Computed values

SnPbGe2Si8 [P1] by HSE06 → calculated energy gap 0.70 eV
Ta2VPt [P4/mmm] by HSE06 → incompressibility 236 GPa
15R-silicon carbide [R3m], at a pressure of 20 GPa by r2SCAN → ΔV/V -7.312 %
Mo2GaC [R3m] by PBEsol+DMFT → long-time d-shell moment in the paramagnet (maximum over sites) 0.088 μ_B, max. instantaneous d moment 1.750 μ_B, quasiparticle mass enhancement factor m*/mb 1.105
Y2AuO2 [I4/mmm] by LDA → frequency of the lowest Γ-point optical mode (negative values denote imaginary frequencies) 62.81 cm^-1
MgPt2Si2 [C2/m] by r2SCAN → formation energy -0.73 eV atom⁻¹
B3As2Sb [I-4m2], ε_biax = -2% in the (001) plane by evGW0@r²SCAN → calculated lowest direct band-gap energy E_dir 1.719 eV
GaP3 [R-3m] by PBEsol → formation energy -0.13 eV atom⁻¹
BaLu2O4 [Fd-3m] by LDA → calculated lowest direct band-gap energy E_dir 3.141 eV
Pb3Zn3Te5Se [Cm] by rVV10 → V/N 34.4 Å3/atom
In5PAs2Sb2 [C2/m], +2.25% [001]/[010] shear strain by PET-MAD-S 1.6 (machine-learned potential) → frequency of the lowest Γ-point optical mode (negative values denote imaginary frequencies) 23.23 cm^-1
CaCN2 (calcium cyanamide) [R-3m] by r2SCAN → mass density 2.284 g/cc, mean nearest-neighbour distance 1.539 Å, lattice parameter along the a axis 3.689 Å, length of lattice vector c 14.83 Å, mean bond length at the Ca site for 6-fold coordination 2.465 Å [experimental value: density = 2.29 g/cm³ (trigonal, 293 K), a = 3.68, c = 14.88 Å (F5_1 type)]